[rev-vdW-DF2] bare hexagonal La2O3(0001), ordered monolayer of the thiol C4H10S (R-SH → RS* + H*, R = butyl, H* on a surface anion), 3.74 molecules per nm², 2 per cell (remark: this kind of calculation missed its lab check; such tilts were far too large; includes a rearrangement of the surface): mean polar angle of the tail axes w.r.t. the surface normal = 55 deg
[rev-vdW-DF2] bare Ir(111) surface, ordered monolayer of the carboxylic acid C9H18O2 (R-COOH → RCOO* + ½ H2, R = octyl), 2-molecule cell, 4.49 molecules/nm² (remark: this kind of calculation missed its lab check; such tilts were far too large): mean polar angle of the tail axes w.r.t. the surface normal = 34 deg
[rev-vdW-DF2] adsorbate-free RuO2(110), ordered monolayer of the thiol C4H10S (R-SH → RS* + H*, R = butyl, H* on a surface anion), 2-molecule cell, 5.1 molecules/nm² (remark: this kind of calculation missed its lab check; r2SCAN+rVV10's magnetism here may be an artefact; such tilts were far too large; without spin, though the layer may be magnetic): mean polar angle of the tail axes w.r.t. the surface normal = 12.5 deg
[rev-vdW-DF2] bare wurtzite ZnO(10-10), ordered monolayer of the amine C12H27N (R-NH2 → RNH2*, R = dodecyl), 4.47 molecules per nm², 3 per cell (remark: this kind of calculation missed its lab check; such tilts were far too large): mean polar angle of the tail axes w.r.t. the surface normal = 39.3 deg